When the (110) surface of Pd4CuAl3 in P4/mmm (6.4 Å film) is calculated with r2SCAN+SOC, the work function is 4.8 eV.
We ran PBEsol on the (100) surface plane of CuGe2As3 in Imm2, No. 44 (5.9 Å slab) and found that its work function is 4.9 eV.
When a (101)-oriented film of Zn3HfMg2 (~12 Å thick ({310} of the parent cubic lattice), outermost Mg replaced by Li) is calculated with optB88-vdW, the work function is 3.1 eV.
When the (100) surface of Ca5Ag in C2/m (12.1 Å film) is calculated with r²SCAN, the work function is 2.9 eV.
We ran HLE17 on a neutral Sn-site vacancy (V_Sn) (site 2 of 2) in a sheet of SnGeSe2 (32-atom simulation cell) and found that its work function is 6.0 eV.
We ran PBEsol on the (101) surface of Hf4NiSi in P4/mcc (8.0 Å film) and found that its work function is 3.7 eV.
When the (110) surface plane of NiIrY2 in Amm2, No. 38 (8.4 Å slab) is calculated with PBEsol, the work function is 3.6 eV.
We ran r²SCAN on the (100) surface of LaIrAuGa2 in P4/nmm (4.3 Å film) and found that its work function is 3.2 eV.
We ran PBEsol on the (11-20) surface of RhPd in P3m1 (8.1 Å film) and found that its work function is 4.8 eV.
When a (10-10)-oriented film of AlAg5 (~9 Å slab cut parallel to {11-20} of the hexagonal parent structure, with Li occupying the outermost Ag sites) is calculated with r²SCAN, the work function is 2.8 eV.
When the (010) surface plane of NiTi2As in P21/m, No. 11 (3.6 Å slab) is calculated with SG4, the work function is 3.8 eV.
We ran PBEsol on the (100) surface plane of MoWNb in I4mm, No. 107 (11.1 Å slab) and found that its work function is 4.2 eV.